With G0W0@ωB97X-D3(BJ)//ωB97X-D3(BJ), we obtain for gaseous SbH2(NEtMe) (name: (ethylmethylamido)dihydridoantimony) (remark: not checked against measurements) a binding energy of the occupied level numbered 2 from the HOMO, degenerate sets counted once of 9.5 eV, a binding energy of the occupied level numbered 3 from the HOMO, degenerate sets counted once of 11.6 eV, a binding energy of the occupied level numbered 4 from the HOMO, degenerate sets counted once of 12.0 eV, a binding energy of the occupied level numbered 5 from the HOMO, degenerate sets counted once of 12.6 eV, a binding energy of the occupied level numbered 6 from the HOMO, degenerate sets counted once of 13.2 eV and a binding energy of the occupied level numbered 7 from the HOMO, degenerate sets counted once of 14.0 eV.